Computed values

According to r²SCAN with independent particles and HSE06's gap, where absorption reaches 1 per μm, monoclinic K₂SnI₄ in C2/m, #12 (gap: HSE06, wavelength: 589, thickness: 500) has a photon energy at which the absorption coefficient reaches 1 μm⁻¹ of 2.68 eV.
According to PBEsol, quasi-harmonic to first order, NaCl-type lanthanum antimonide has an αL (directional mean, 300 K, PBEsol) of 9.8 10⁻⁶/K, an average linear thermal expansion coefficient from 300 to 1000 K calculated with PBEsol of 10.0 10⁻⁶/K, a mode-averaged Grüneisen parameter at 300 K calculated with the PBEsol functional of 1.38 and an isochoric thermal pressure coefficient at 300 K calculated with the PBEsol functional of 1.67 MPa/K.